Calculated properties

compound & symmetry & system & theory & result \\
\hline
Sr2Ir2GaSi & P4mm & - & DFT (PBEsol) & second-order elastic constant C33 40.57 GPa; second-order elastic constant C44 31.19 GPa; direction-averaged ω_p 3.307 eV; intraband plasma energy for polarisation parallel to the basal plane 3.176 eV; Drude plasma energy ħω_p along the c axis 3.555 eV; mean ρ_0 × λ over crystal directions 20.67 10⁻¹⁶ Ω m² \\
rubidium gold iodide Rb5AuI4 & I4/mmm & +0.5% equibiaxial strain in (001) & optPBE-vdW & strain energy 0.216 meV per atom; mean in-plane stress (negative in compression) 0.150 GPa \\